DFT results

Task: estimate the r2SCAN meta-GGA result for diffusion of the interstitial O along the coincidence interface of NiAl(110) with Ru(0001) (8:15 surface cells in registry, relative rotation 30°, ruthenium strained by -0.2% and -2.2%) (remark: this method missed its lab check; an idealized interface).
Answer: E_segr vs the same defect in bulk NiAl (<0 = bound) -0.72 eV

Q: What does r2SCAN meta-GGA give for diffusion of the interstitial H along the coincidence interface of NiAl(110) with Ta-terminated WC-type TaN(0001) (13:20 heterointerface supercell, azimuthal angle 16.1°, misfit strain of 1.5% and -0.6% accommodated in TaN) (remark: this method missed its lab check; an idealized interface)?
A: The E_segr vs the same defect in bulk NiAl (<0 = bound) is -0.89 eV.

Q: What does RPBE give for diffusion of the interstitial O along the coincidence interface of NiAl(110) with N-terminated wurtzite AlN(000-1) (8:11 heterointerface supercell, azimuthal angle 12.4°, misfit strain of 3.7% and -2.7% accommodated in AlN) (remark: the same calculation in r2SCAN missed its lab check; an idealized interface; some host atoms leave their sites in the lowest form)?
A: The E_segr vs the same defect in bulk NiAl (<0 = bound) is -2.79 eV.